a W adatom on Cu(111) was studied in r²SCAN+rVV10, where its distance to the nearest Cu atom (at its lowest site) equals 2.46 Å, its height above the clean surface's outermost atom (at its lowest site) equals 1.95 Å, its Bader charge (at its lowest site) equals 0.27 e and its magnitude of its Hirshfeld spin moment (at its lowest site) equals 3.77 μB.